DFT results

1. N2OSi2 [Cmc2_1], cerium-on-silicon substitution: HSE06 closest cerium–oxygen distance, charge state +1 1.98 Å, off-center distance of the Ce dopant, charge state +1 1.05 Å, closest cerium–oxygen distance, charge state 0 2.02 Å, off-center distance of the Ce dopant, charge state 0 0.65 Å, closest cerium–oxygen distance, charge state -1 2.13 Å, off-center distance of the Ce dopant, charge state -1 0.83 Å
2. clean (100) surface of germanium with p(2×2) ordering of buckled dimers, C atom (in C9H24HfN3; bonded to 3 H and N; one of 3 alike) of the adsorbed product of the step Hf(NEtMe)4 → Hf(NEtMe)3* + NEtMe*, coverage 0.78 per nm²: PBEsol ΔSCF on r2SCAN+rVV10 geometries (remark: not checked against measurements; the product may have lower forms) ΔBE(C 1s) relative to C bonded to 3 H and 1 N in Hf(NEtMe)4(g) -0.28 eV
3. V_O–2H complex near the interface of a-Al2O3 on a-InGaZn4O7, 6.4 Å into the amorphous InGaZn4O7 from interface 1: HISS (remark: one site in one model; one charge is only metastable; the glass itself may hold the carrier; the passivant doesn't stay bonded at the defect; a nearby site is lower; a lower state of another sort isn't counted; includes a wider rearrangement of the stack; the same calculation in HSE06 missed its lab check) thermodynamic charge-state transition energy (+2/+1) measured from the valence band top of amorphous InGaZn4O7 4.34 eV
4. OH-terminated α-cristobalite SiO2(101) with 4.9 single Si-OH groups per nm², band of the C-C stretch of CH bonded to two C and Hf (mixed with the bend of CH bonded to two C and Hf; the highest in wavenumber of 3 such; 2 modes per cell) at the reacting site after the step O-H* + Hf(MeCp)2Me(OMe) → O-Hf(MeCp)2(OMe)* + CH4, 1.6 nm² cell: PBEsol (remark: such values missed their lab check in r2SCAN+rVV10; the product may have lower forms) intensity-weighted mean harmonic frequency 1499 cm^-1
5. amorphous InGaZnO4 of low density (5.53 g/cm³), O atom (bonded to 1 In, 1 Ga and 1 Zn; 3.86 Å from the defect) at an O vacancy (charge 0; the missing O was bonded to 1 In and 2 Ga; nearest metals Ga at 1.5 Å, In at 1.7 Å, Ga at 2.5 Å, Zn at 3.3 Å and In at 3.4 Å): r2SCAN (remark: such values missed their lab check; a learned potential made the glass) ¹⁷O quadrupole coupling constant (C_Q) 5.10 MHz, quadrupolar asymmetry parameter η_Q 0.51
6. an isolated pair of neutral Tc and Ba atoms, lowest electronic state found, relative to the separate atoms: scalar-relativistic CCSD(T) (remark: not checked against measurements) interaction potential at an internuclear distance of 0.35 Å 8940.8 eV, interaction potential at an internuclear distance of 0.4 Å 6173.7 eV, interaction potential at an internuclear distance of 0.45 Å 4457.3 eV, interaction potential at an internuclear distance of 0.5 Å 3306.6 eV, interaction potential at an internuclear distance of 0.7 Å 1088.7 eV, interaction potential at an internuclear distance of 0.8 Å 661.8 eV
7. SiBr3(ads) on Si-terminated TiSi2(111), C54 phase: rev-vdW-DF2 net QTAIM charge on the adsorbate -0.54 e, ΔΦ (after minus before adsorption) at one adsorbate per 1.36 nm² 0.61 eV, upper end of the adsorbate's harmonic vibrational spectrum 359 cm^-1
8. gaseous SiBr(CH3)3, 10 Pa in 100 Pa of N2: unimolecular rate theory on PBE0-D3(BJ) (remark: the same calculation in ωB97M-V missed its lab check on main-group rates; faster routes may be missing) log10 of the total unimolecular decomposition rate constant in s⁻¹ at 100 °C, one-step channels -28.2, log10 of the total unimolecular decomposition rate constant in s⁻¹ at 200 °C, one-step channels -18.5, log10 of the total unimolecular decomposition rate constant in s⁻¹ at 300 °C, one-step channels -12.6, log10 of the total unimolecular decomposition rate constant in s⁻¹ at 400 °C, one-step channels -8.7, T at which k_uni,tot = 0.01 s⁻¹ (one-step decomposition) 650 °C
9. reaction Cu(hfac)(vtms)* → Cu(hfac)* + vtms* on Al-terminated θ-CuAl2(001) precovered with 5.5 CH3 per nm², 1.83 nm² cell, hfac: hexafluoroacetylacetonate, vtms: vinyltrimethylsilane, SiC5H12: r2SCAN+rVV10//rev-vdW-DF2 (remark: the same calculation in rev-vdW-DF2 missed its lab check on clean surfaces' barriers; the surface itself rearranges; the layer rearranges into a higher form than its reference, and a lower one may exist; it may split as it lands; the saddle has no imaginary mode on a rigid slab; further bonds break past the saddle) activation barrier relative to the adsorbed reactant 1.42 eV
10. gaseous Ru(C2H5)F4: ωB97M-V//ωB97X-D3(BJ) 2S + 1 of the lowest-energy spin state 4
11. gas-phase reaction Co(iPr-fmd)2 → Co(iPr-fmd) + iPr-fmd, iPr-fmd: N,N'-diisopropylformamidinato: a collision-limit estimate on ωB97M-V//PBE0-D3(BJ) (remark: not checked against measurements) log10 k_∞ (s⁻¹), upper bound, 200 °C -23.8, log10 k_∞ (s⁻¹), upper bound, 300 °C -16.0, log10 k_∞ (s⁻¹), upper bound, 400 °C -10.5
12. CoSi2 [Fm-3m], vacancy-mediated migration of magnesium, on Si's site, paired with a vacancy of Si: PBEsol on r2SCAN geometries (remark: the same calculation in r2SCAN missed its lab check; an upper bound) extrinsic diffusion activation energy (fixed vacancy concentration) 1.46 eV
13. [Ti(C2O4)(OH)(H2O)3]⁺ in aqueous solution, distorted octahedral, singlet, ligand bound by 2 carboxyl O; ligand, in any protonation state: oxalate: B3LYP-D4/C-PCM with no outer waters Ti–O coordination distance for the bound carboxyl group 1.936 Å, Ti–O distance to the hydroxido ligand 1.754 Å, shortest Ti–OH2 bond length 2.071 Å, longest Ti–OH2 bond length 2.109 Å
14. orthorhombic (Pca2_1) Hf0.5Zr0.5O2(001) ferroelectric capacitor with Cu(110) electrodes at zero bias, 8 cation planes thick, ordered alloy, fcc Cu strained to fit the film, abrupt single-domain model, polarization counted from cubic fluorite, at the interface that the polarization points away from: r2SCAN+rVV10 (remark: not checked against measurements) interlayer spacing between the last cation layer of the film and the first electrode layer 2.66 Å, intralayer buckling of the electrode's 1st layer 0.31 Å, areal charge density σ of the nearer electrode half from Bader analysis 2.38 e/nm², mean Bader charge q_Bader of the film's outermost O -1.25 e, maximum height of the film's O atoms above its outermost cation plane 1.29 Å
15. gas-phase ion-pair formation e⁻ + AlF3(SMe2) → AlF2(SMe2)⁺ + F⁻ + e⁻: CCSD(T)//ωB97X-D3(BJ) (remark: not checked against measurements) minimum energy thermochemically required for the reaction at 0 K 9.84 eV
16. dissociation step *(CH3)2NNH2 → *N(CH3)2 + *NH2 on the (110) facet of W: harmonic transition-state theory on rev-vdW-DF2 (remark: this method missed its lab check on barriers) 200 °C forward rate constant, log10(k/s⁻¹) 11.0, 300 °C forward rate constant, log10(k/s⁻¹) 11.4, 400 °C forward rate constant, log10(k/s⁻¹) 11.7, log₁₀(k_−1/s⁻¹), reverse step, per site with θ = 1 for each reacting adsorbate, T = 300 °C -10.7, common logarithm of the reaction probability per molecule striking the surface from the gas at 300 °C 0.0
17. amorphous multicomponent oxide with In, Ga and Zn cations in a mole ratio of 1:4:1, O atom (bonded to 2 Ga and 1 Zn at 1.82 to 2.00 Å), defect-free, quenched sample 1: HSE06 on r2SCAN geometries (remark: such values missed their lab check; a learned potential made the glass) ¹⁷O quadrupole coupling constant (C_Q) 5.28 MHz
18. the reaction Nb(N(CH3)2)5(g) + 2 SiHCl3(g) → NbSi2(s) + 5 CH3NCH2(g) + 1/2 H2(g) + 6 HCl(g): rev-vdW-DF2 (remark: this method missed its lab check, putting depositions too far uphill) E_elec(products) − E_elec(reactants) 9.37 eV, Δ_rG at 200 °C, p_i = 1 bar for every gas 2.45 eV, Δ_rG at 300 °C, p_i = 1 bar for every gas 1.19 eV, Δ_rG at 400 °C, p_i = 1 bar for every gas -0.06 eV
19. m-ZrO2 (-101) slab in vacuum (P21/c, 8 cation layers), at +3% biaxial strain, bare: one-shot HSE06 on r2SCAN+rVV10 orbitals and geometries (remark: this method missed its lab check; the k-mesh can miss a band edge) ionisation potential from the bulk valence band maximum averaged over the two faces 7.27 eV
20. bare Ru(0001), band of the torsion of CH3 bonded to Ru and Si (2 modes per cell) at the reacting site before the step Cl* + SiMe3* → SiMe3Cl (earlier: SiMe3Cl dissociates at its bond to Cl), 1.0 nm² cell: rev-vdW-DF2 (remark: not checked against measurements) integrated IR absorption intensity per cell, polarised along the surface normal 5.8 km/mol
21. interstitial hydrogen close to the interface of m-ZrO2(001) with amorphous SiO2, 0.9 Å into the amorphous SiO2 from interface 1, bonded to 1 O at charge +1, bonded to 1 Si at charge -1: r2SCAN (remark: one site in one model; includes a wider rearrangement of the stack; its depth differs with its charge; the same calculation in HSE06 missed its lab check) CTL (+1/-1) relative to the m-ZrO2 VBM 3.49 eV
22. HfSi2 [Cmcm], 0.2 at.% excess Hf: r2SCAN + transition-state theory with r2SCAN vibrations (remark: this method missed its lab check on diffusion in compounds; a lower path may exist) E_a(Si, ∥ c, 300 °C) for net transport, non-tracer 0.36 eV, lg D of Si parallel to c at 100 °C, mass-transport diffusivity rather than tracer diffusivity, D in cm² s⁻¹ -9.7, lg D of Si parallel to c at 300 °C, mass-transport diffusivity rather than tracer diffusivity, D in cm² s⁻¹ -8.0, lg D of Si parallel to c at 400 °C, mass-transport diffusivity rather than tracer diffusivity, D in cm² s⁻¹ -7.5, c-axis diffusion prefactor D_0 for net mass transport of Si (non-tracer) 1e-05 cm²/s, activation volume ΔV* of the net-transport diffusion coefficient of Si along c (not the tracer coefficient) 0.06 atomic volumes
23. (0001) LaF3, reaction La* + 3 F* + 2 Sn(acac)2(g) → La vacancy + LaF(acac)2(g) + 2 SnF(acac)(g) at a top La atom (originally bonded to 9 F), 1.33 nm² cell: HSE06-D3(BJ)//r2SCAN+rVV10 (remark: r2SCAN+rVV10 missed its lab check on which materials etch) overall reaction energy per removed atom 4.67 eV
24. amorphous indium-gallium oxide (3:1 In:Ga), O atom (neighbours In at 1.99 Å (which has 4 O), In at 2.05 Å (5 O), In at 2.13 Å (6 O); 2.01 Å from the defect) at an O vacancy (charge +2; the missing O was bonded to 3 In; nearest metals In at 2.2 Å, In at 2.3 Å, In at 2.3 Å, In at 3.6 Å and In at 3.6 Å): LAK on r2SCAN geometries (remark: such values missed their lab check; a learned potential made the glass) ¹⁷O quadrupole coupling constant (C_Q) 5.21 MHz, quadrupolar asymmetry parameter η_Q 0.41